Simulation summary

## Sr2MgPd4Sb3 (P-4m2)
optB88-vdW results
remark: doubtful: it includes the strain energy of another functional's geometry
heat of formation: -0.7 eV/atom

## KTlTe2 (I4/mcm, No. 140), arsenic incorporated on the tellurium sublattice, 1/16 substitution
HSE results
substitution energy E_sub: 1.6 eV

## B4PAsSb2 (R3m), (11-20) surface, 3.5 Å film
HISS results
E_vac − E_CBM: 3.8 eV

## stannite Cu2CdSnS4 (I-42m)
r2SCANh results
calculated E_LUMO − E_HOMO: 0.908 eV